compound	case	functional	remark	result
a Si dangling bond (backed by three Si) with P in place of the Si near the interface of Al2O3 on Si(001)	0.9 Å into the Si from interface 1, the upper (001) face of Si against Al2O3	HISS	one site in one model; not checked against measurements	passivation reaction energy (negative if exothermic) exchanging atoms with black P and Si (Fermi level at mid-gap of Si) -1.66 eV
Si dangling bond (backed by two Ge and one Si) with P in place of the Si near the interface of HfO2/SiO2 on Si0.75Ge0.25(001) strained to Si	0.6 Å deep in Si0.75Ge0.25 from interface 4, the bottom (001) face of Si0.75Ge0.25 in contact with SiO2	DFT (r2SCAN)	one site in one model; not checked against measurements	passivation reaction energy (negative if exothermic) exchanging atoms with black P and Si (Fermi level at mid-gap of Si0.75Ge0.25) -1.41 eV
Si dangling bond (backed by three O) with P in place of the Si near the interface of nitrided SiO2 on Si(001)	within non-crystalline SiO2, 5.9 Å from interface no. 1	DFT (r2SCAN)	one site in one model; not checked against measurements	passivation reaction energy (negative if exothermic) exchanging atoms with black P and Si (Fermi level at mid-gap of Si) 1.03 eV